{"compound": "vanadium(IV) oxide (VO2)", "system": "(100) thin film, t ≈ 9 Å, outermost O atoms replaced with Se", "method": "DFT-PBE", "mean nearest-neighbor separation [Å]": 1.946, "thickness t measured between outermost atomic centres [Å]": 10.36, "shortest interatomic distance between a substituted site and the remainder of the film [Å]": 2.441}
{"compound": "(010) HfTiN2 surface", "space_group": "Pmmn, no. 59", "system": "d_slab = 4.4 Å", "method": "DFT-PBEsol", "mean nearest-neighbor separation [Å]": 2.114, "film thickness t from the outermost nuclear positions [Å]": 2.364, "minimum interatomic distance [Å]": 2.112}
{"compound": "2H-NbS2", "space_group": "P63/mmc", "system": "sheet, 3 layers", "method": "PBE+D3(BJ)", "mean nearest-neighbor separation [Å]": 2.466, "thickness t measured between outermost atomic centres [Å]": 15.12, "average layer-to-layer distance [Å]": 5.989}
{"compound": "PdNb2S6", "space_group": "C2/m", "system": "sheet, 1 layer", "method": "PBE+D3(BJ)", "mean nearest-neighbor separation [Å]": 2.402, "thickness t measured between outermost atomic centres [Å]": 3.679, "cell length a [Å]": 3.240, "lattice parameter b [Å]": 18.03}
{"compound": "CrB", "space_group": "Cmcm", "system": "(001) surface, 5.8 Å film", "method": "DFT-PBE", "remark": "doubtful", "mean nearest-neighbor separation [Å]": 1.932, "film thickness t from the outermost nuclear positions [Å]": 4.366, "minimum interatomic distance [Å]": 1.754}
{"compound": "(110) Nb4TiN5 surface", "space_group": "I4/mmm, no. 139", "system": "d_slab = 8.8 Å", "method": "DFT-PBE", "mean nearest-neighbor separation [Å]": 2.138, "film thickness t from the outermost nuclear positions [Å]": 6.981, "minimum interatomic distance [Å]": 2.009}
{"compound": "(010) orthorhombic dicobalt silicide surface", "system": "d_slab = 7.4 Å", "method": "DFT-PBE", "mean nearest-neighbor separation [Å]": 2.306, "film thickness t from the outermost nuclear positions [Å]": 5.738, "minimum interatomic distance [Å]": 2.272}
{"compound": "(001) Fe2Co surface", "space_group": "Fmmm, no. 69", "system": "d_slab = 18.1 Å", "method": "DFT-PBE", "mean nearest-neighbor separation [Å]": 2.437, "film thickness t from the outermost nuclear positions [Å]": 15.98, "minimum interatomic distance [Å]": 2.417}